Calculated properties

formula  symmetry  functional  bulk modulus [GPa]
Eu3Mg2Cu2P4  P-3m1  HSE06  63
Ti4Pt4PbSi3  I-42m  PET-OMAD-S (machine-learned potential)  162
HfZrS2Te2  P-3m1  LDA  41
Co₂Cu₅Ni  P2/m  r2SCAN  180